DFT results

formula & symmetry & system & method & remark & result \\
\hline
ScInAl$_2$N$_4$ & No. 160 & +1% biaxial strain parallel to (0001) & PBEsol on HSE06 bands + spin-orbit coupling & - & electron mobility at 300 K (mean over directions) 133.3 cm²/(V s); electron mobility at 300 K (in the strained plane, on average) 147.5 cm²/(V s); electron mobility at 300 K (normal to the strained plane) 104.8 cm²/(V s); hole mobility at 300 K (mean over directions) 87.72 cm²/(V s); hole mobility at 300 K (in the strained plane, on average) 40.13 cm²/(V s); hole mobility at 300 K (normal to the strained plane) 182.9 cm²/(V s) \\
Ga$_3$AlPSb$_3$ & No. 8 & -1% biaxial strain parallel to (010) & r2SCAN & - & lowest optical phonon at the zone centre (negative if imaginary) 50.78 cm⁻¹ \\
LiKSO$_4$ & No. 82 & - & MACE-MPA-0 (machine-learned potential) & without LO-TO splitting & highest zone-center phonon frequency 1056 cm⁻¹ \\
YCoAl$_2$ & No. 63 & +1.5% strain along the [100] axis, no transverse cell relaxation & PET-OMat-S (machine-learned potential) & - & lowest optical phonon at the zone centre (negative if imaginary) 111.4 cm⁻¹ \\
ZrNb$_4$ & No. 12 & fixed TiNb$_4$ cell & SG4 & - & density of states within about 0.2 eV of the Fermi level 1.532 states/eV per atom \\
TiNb$_2$Al$_2$ & No. 127 & fixed TiMo$_2$Al$_2$ cell & mBEEF & - & density of states within about 0.2 eV of the Fermi level 0.704 states/eV per atom \\
Mg$_2$Zn$_2$SO$_3$ & No. 8 & - & r2SCAN & - & volume 14 Å³ per atom \\
Cr$_7$Ge & No. 200 & biaxially strained by +1% in the (001) plane, cell otherwise fixed & r2SCAN & - & mean distance to the nearest neighbour 2.317 Å; shortest distance from Cr to its first shell of neighbours 2.230 Å; longest distance from Cr to its first shell of neighbours 2.802 Å \\